Compound & Symmetry & Case & Method & Remark & Energy of formation [eV/atom] \\
\hline
Ta$_3$Te$_2$ & I4/mmm & nanosheet, 1 layer & PET-OMAD-S (machine-learned potential) & doubtful: it includes the strain energy of another functional's geometry & -0.26 \\
Mn$_2$CuCoSe$_4$ & P$\bar{4}$2m & - & DFT (r2SCAN) & doubtful: it includes the strain energy of another functional's geometry & -0.43 \\
Y$_3$Zn$_2$Al$_3$ & Cmcm & - & hybrid DFT (HSE06) & doubtful: it includes the strain energy of another functional's geometry & -0.51 \\
RuSnPb$_7$ & P$\bar{6}$ & - & DFT (PBEsol) & - & 0.09 \\
ordered SnS$_{0.5}$Se$_{0.5}$ & Pmc2$_1$ & nanosheet, 1 layer & PET-OMat-S (machine-learned potential) & doubtful: it includes the strain energy of another functional's geometry & -0.40 \\
Cs$_2$InBr$_3$Cl$_2$ & Cm & - & DFT (r2SCAN) & - & -1.76 \\
ZnInAsTe & R3m & - & hybrid DFT (HSE06) & - & -0.48 \\
NbPtAu & Cmcm & - & mBEEF & doubtful: it includes the strain energy of another functional's geometry & -0.52 \\
Mn2GeBr6 & C2/m & sheet, 1 layer & rMS-RPBEl & doubtful: it includes the strain energy of another functional's geometry & -0.80 \\
Li$_3$AlCu$_{12}$ & Im$\bar{3}$m & - & vdW-DF3-opt1 & doubtful: it includes the strain energy of another functional's geometry & -0.08 \\
Ti$_2$WCo$_3$AlGe$_2$ & Pm & - & DFT (LDA) & doubtful: it includes the strain energy of another functional's geometry & -0.39 \\
ordered Sc$_{0.2}$In$_{0.4}$Ga$_{0.4}$N & Cm & - & hybrid DFT (HSE06) & - & -0.49 \\
La$_2$Ir$_2$Al$_2$Ga & C2/m & - & hybrid DFT (HSE06) & - & -0.88 \\
Sb$_2$SSe$_2$ & R$\bar{3}$m & - & r2SCAN+D3(BJ) & - & -0.30 \\
Ti5WRu6 & Immm & - & DFT (r2SCAN) & - & -0.66 \\
CrIr$_5$ & P4/mmm & - & PET-OMat-S (machine-learned potential) & - & -0.07 \\
PdAuIn$_2$ & P$\bar{3}$m1 & - & MACE-MPA-0 (machine-learned potential) & - & -0.36 \\
KLaZr2O6 & I-42m & - & MACE-MPA-0 (machine-learned potential) & - & -3.29 \\
Co$_3$Si$_2$Ge & P$\bar{3}$m1 & - & RPA@PBEsol & doubtful: it includes the strain energy of another functional's geometry & -0.12 \\
Zr$_2$Ti$_2$Fe$_2$As$_3$ & Amm2 & - & hybrid DFT (HSE06) & - & -0.55 \\
Ti$_2$PBi & P6$_3$/mmc & - & DFT (PBEsol) & - & -0.84 \\
TiNbNi & Ima2 & - & r2SCAN+rVV10 & - & -0.24 \\
Bi$_2$SnO$_5$ & Cmc2$_1$ & - & LAK & doubtful: it includes the strain energy of another functional's geometry & -1.54 \\
ordered Ba$_4$As$_2$Se$_{0.5}$S$_{0.5}$ & F$\bar{4}$3m & - & DFT (r2SCAN) & - & -1.55 \\
Fe4SeS5 & C2 & - & DFT (PBEsol) & - & -0.53 \\
NaAg$_3$ZrSe$_2$S$_2$ & Cmm2 & - & MACE-MPA-0 (machine-learned potential) & - & -0.73 \\
BaZn$_2$Sb$_2$ & P$\bar{3}$m1 & - & DFT (LDA) & doubtful: it includes the strain energy of another functional's geometry & -0.48 \\
Ge$_3$S$_2$I$_2$ & C2/m & nanosheet, 1 layer & hybrid DFT (HSE06) & doubtful: it includes the strain energy of another functional's geometry & -0.25 \\
Mo5Ir4Ni & P4/mmm & - & DFT (PBEsol) & - & -0.24 \\
Sc3AlO6 & Cmc21 & - & hybrid DFT (HSE06) & - & -3.53 \\
ordered Sr$_{2.5}$Ca$_{0.5}$Zn$_2$ & P4/mmm & - & BEEF-vdW & doubtful: it includes the strain energy of another functional's geometry & -0.19 \\
Pb2HgS2I2 & C2/m & - & DFT (PBEsol) & - & -0.57 \\